Calculated properties

1. C2/c Pd5B2(11-1) on Fm-3m RbBr(100): r2SCAN+rVV10 shortest distance across 2.60 Å, interface dipole 1.72 eV
2. film of R-3m Bi3Se4 (0001) on R-3c Ga2O3 (0001): r2SCAN+rVV10 shortest distance across 2.59 Å, interface dipole -0.65 eV
3. film of Fm-3m TiC (100) on R3c ZnSnO3 (11-20): r2SCAN+rVV10 shortest distance across 1.94 Å, interface dipole -1.34 eV
4. Pm-3m PrCd(110) on Fd-3m Bi2Sn2O7(110): r2SCAN+rVV10 shortest distance across 2.19 Å, interface dipole -0.69 eV
5. film of Fm-3m NbN (100) on R3m MoS2 (0001): r2SCAN+rVV10 shortest distance across 2.68 Å, interface dipole -1.45 eV
6. film of P6_3/m Sr3GaN3 (0001) on Fd-3m C (111): r2SCAN+rVV10 shortest distance across 1.50 Å
7. film of I4_1/amd Sn (100) on P-4m2 InGaAs2 (100) [zincblende (110)]: r2SCAN+rVV10 shortest distance across 2.72 Å, interface dipole -0.47 eV
8. film of I4_1/amd Sn (110) on R-3m ScAlCO (01-12): r2SCAN+rVV10 shortest distance across 2.29 Å, interface dipole 1.46 eV
9. film of Pm-3m ZrRu (100) on P4_2/nmc HfO2 (001): r2SCAN+rVV10 shortest distance across 2.08 Å, interface dipole 0.54 eV
10. P4/mmm PdHg(101) on Pbcn MgNb2O6(110): r2SCAN+rVV10 shortest distance across 2.17 Å, interface dipole -0.17 eV
11. Pm-3m ScRh3(100) on Fm-3m MgO(100): r2SCAN+rVV10 shortest distance across 2.32 Å, interface dipole 1.82 eV
12. film of P6_3/mmc Zr (10-10) on I222 Ag2BaSnS4 (010): r2SCAN+rVV10 shortest distance across 2.47 Å, interface dipole -0.84 eV